Calculated properties

V5WRu4 (110) (P4/mmm), 8.5 Å thin film; DFT-LDA; D(E) averaged from about 0.2 eV below to about 0.2 eV above EF 1.025 states/eV per atom
LaRuSi2 (P21/m), (010) surface, 4.1 Å film; HSE06 hybrid DFT (remark: doubtful); D(E) averaged from about 0.2 eV below to about 0.2 eV above EF 0.375 states/eV per atom
Y3PdIn2Al3 (P-62m), (10-10) surface, 6.2 Å film; HSE06 hybrid DFT; D(E) averaged from about 0.2 eV below to about 0.2 eV above EF 0.707 states/eV per atom
Sc6RuGe2 (P-62m); N12; D(E) averaged from about 0.2 eV below to about 0.2 eV above EF 0.866 states/eV per atom
WCrB (Pnma), (100) surface, 8.8 Å film; HSE06 hybrid DFT; D(E) averaged from about 0.2 eV below to about 0.2 eV above EF 0.442 states/eV per atom
B11 TiAg (P4/nmm), (101) surface, 8.1 Å film; r²SCAN+SOC (remark: doubtful); D(E) averaged from about 0.2 eV below to about 0.2 eV above EF 0.833 states/eV per atom
FePd2Cu (110) (P4/mmm), 7.7 Å thin film; optPBE-vdW; D(E) averaged from about 0.2 eV below to about 0.2 eV above EF 0.768 states/eV per atom; highest spin moment of any atom 3.115 μB
Ni3CuSn3 (Cm), (010) surface, 6.1 Å film; GGA-PBEsol; D(E) averaged from about 0.2 eV below to about 0.2 eV above EF 0.621 states/eV per atom
Co2PtNi2Al5 (110) (P4/mmm), 4.0 Å thin film; r²SCAN+rVV10; D(E) averaged from about 0.2 eV below to about 0.2 eV above EF 0.790 states/eV per atom
ScPtAgIn (110) (F-43m), 9.3 Å thin film; HSE06 hybrid DFT (remark: doubtful); D(E) averaged from about 0.2 eV below to about 0.2 eV above EF 0.420 states/eV per atom
YNi2SiP (I4mm), (100) surface, 7.7 Å film; HSEsol; D(E) averaged from about 0.2 eV below to about 0.2 eV above EF 0.354 states/eV per atom
CaSn4Se6, (100) thin film, thickness ≈ 9 Å, indices referred to the ordered cell; rev-vdW-DF2; D(E) averaged from about 0.2 eV below to about 0.2 eV above EF 0.423 states/eV per atom
LaSb (P4/mmm), (110) surface, 11.7 Å film; r²SCAN+rVV10 (remark: doubtful); D(E) averaged from about 0.2 eV below to about 0.2 eV above EF 0.413 states/eV per atom
YNi2Cu (11-20) (R-3m), 4.0 Å thin film; r2SCAN meta-GGA; D(E) averaged from about 0.2 eV below to about 0.2 eV above EF 0.686 states/eV per atom
Ti6SnSb2, (10-10) thin film, roughly 12 angstroms thick, using the ordered phase's crystallographic axes, outermost titanium atoms replaced by tantalum; HSE06 hybrid DFT; D(E) averaged from about 0.2 eV below to about 0.2 eV above EF 0.482 states/eV per atom
Pd2GeSi (P21), (100) surface, 14.8 Å film; HSE06 hybrid DFT; D(E) averaged from about 0.2 eV below to about 0.2 eV above EF 0.262 states/eV per atom
Ti3VC3 (001) (Cmcm), 10.8 Å thin film; MS0; D(E) averaged from about 0.2 eV below to about 0.2 eV above EF 0.465 states/eV per atom
LaYAg2 (110) (P4/mmm), 10.3 Å thin film; SCAN+rVV10; D(E) averaged from about 0.2 eV below to about 0.2 eV above EF 0.918 states/eV per atom
BaPt4Al4, (101) thin film, roughly 8 angstroms thick, using the ordered phase's crystallographic axes, outermost aluminum atoms replaced by indium; HSE06 hybrid DFT; D(E) averaged from about 0.2 eV below to about 0.2 eV above EF 0.398 states/eV per atom
ZrNb2C3 (010) (Immm), 4.5 Å thin film; r2SCAN meta-GGA; D(E) averaged from about 0.2 eV below to about 0.2 eV above EF 0.388 states/eV per atom
HfPd2Au (110) (P4/mmm), 9.7 Å thin film; HSE12s; D(E) averaged from about 0.2 eV below to about 0.2 eV above EF 0.359 states/eV per atom
HfZrRuCo (F-43m); EV93; D(E) averaged from about 0.2 eV below to about 0.2 eV above EF 0.484 states/eV per atom; ⟨vF⟩ 4.420 10⁵ m/s; spin polarization around the Fermi energy 54.66 %; highest spin moment of any atom 1.186 μB
Mn2Bi3, (0001) film, about 9 Å thick, with Ti for the outermost Mn; AM05; D(E) averaged from about 0.2 eV below to about 0.2 eV above EF 0.662 states/eV per atom; spin polarization around the Fermi energy -29.60 %; highest spin moment of any atom 3.157 μB
CaPd2PAs (100) (I4mm), 8.4 Å thin film; r²SCAN+D3(BJ); D(E) averaged from about 0.2 eV below to about 0.2 eV above EF 0.352 states/eV per atom